Calculated properties

compound & system & theory & remark & lower limit of log10 of the uptake rate on TiN(100) over that on Si3N4 (150 °C) & lower limit of log10 of the uptake rate on TiN(100) over that on Si3N4 (250 °C) & lower limit of log10 of the uptake rate on TiN(100) over that on Si3N4 (350 °C) & upper limit of log10 of the uptake rate on TiN(100) over that on Si3N4 (150 °C) & upper limit of log10 of the uptake rate on TiN(100) over that on Si3N4 (250 °C) & upper limit of log10 of the uptake rate on TiN(100) over that on Si3N4 (350 °C) \\
\hline
clean TiN(100) slab versus an a-Si$_3$N$_4$ slab with mixed termination (4.3 NH$_2$ + 4.3 NH per nm²) & initial uptake of (benzene)(1,3-cyclohexadiene)ruthenium with no inhibitor, partial pressure of the precursor: 10 Pa & transition-state theory on optB88-vdW//r²SCAN+rVV10 (no better than guessing on published processes) & r2SCAN+rVV10 missed its lab check on sticking probabilities; first steps on ideal surfaces, not a film's selectivity; one patch of a glass that a learned potential made; the limits are for a further step that takes 1 s or no time; the slab has a lower form; this approach missed its lab check on selectivity; uptake on Si3N4 may be too low; uptake on TiN(100) may be too high & 11.7 & 10.4 & 9.5 & 17.1 & 17.5 & 16.9 \\